- wurtzite-type AlN with boron substituted on 16.7% of the cation sites, (0001) film, equibiaxial strain -2%, one SQS realization (Al40B8N48), single polarization domain: r²SCAN (remark: not checked against measurements; linear only in small strains) piezoelectric modulus e31 -0.74 C/m2, piezoelectric modulus e15 -0.37 C/m2, effective e31 of a clamped film -0.57 C/m2